## BH₂/Mo(111) adsorption system
optB88-vdW//rev-vdW-DF2 results
remark: the same calculation in rev-vdW-DF2 missed its lab check
formation energy with BH₃(g) and H₂(g) as reference states: -2.32 eV

## CH2C(C)CH adsorbed on Ru(10-15)
rev-vdW-DF2 results
remark: this method missed its lab check
formation energy with CH₄(g) and H₂(g) as reference states: 3.32 eV